| Formula | Case | Functional | Remark | Si–C distance (attacked atom to leaving atom) [Å] | Distance from the molecule-derived S to the attacked Si site [Å] | Distance of the transferred hydrogen atom from the molecule's sulfur atom [Å] | d(C_leaving–H_transferred) [Å] |
|---|---|---|---|---|---|---|---|
| hydrogenated amorphous silicon carbide (SiC:H) with 42% H (modelled as Si40C44H60) | reaction Si-C + H2S → Si-SH + H-C of one molecule with one Si-C bond, at one 1.9 Å bond picked as typical, with the attacked Si bonded to 4 C, and the leaving C to 2 H and 2 Si at angles of 106°, 108° and 109° to the bond, in the product | r2SCAN+rVV10 | the glass is a bond-switching model | 3.66 | 2.16 | 2.34 | 1.09 |